PBEsol on HSE06 geometries gives an Al–In defect pair (Al_Hf–In_Hf) in monoclinic hafnium oxide [P2_1/c] (charge -1, spin 1/2, about C1 symmetry, nucleus: Hf with 7 O at 2.03 to 2.28 Å, 3.68 Å from the atom with the most spin) (remark: this charge is never the stable one; the isotropic part lacks core polarization) an isotropic ¹⁷⁷Hf hyperfine coupling a of -4.87 MHz and an axial ¹⁷⁷Hf hyperfine coupling b (A∥ = a + 2b) of 1.01 MHz.